## Nd3Zn2Cl2 [I4/mmm]
a learned potential, on slabs that it relaxed and DFT didn't results
mean surface energy of the equilibrium shape, from slabs that a learned potential relaxed and DFT didn't: 0.56 J/m²
share of the equilibrium shape on its main form of face, from slabs that a learned potential relaxed and DFT didn't: 60 %
flatness of the equilibrium shape, from slabs that a learned potential relaxed and DFT didn't: 3.18
elongation of the equilibrium shape, from slabs that a learned potential relaxed and DFT didn't: 1
sphericity of the equilibrium shape, from slabs that a learned potential relaxed and DFT didn't: 0.75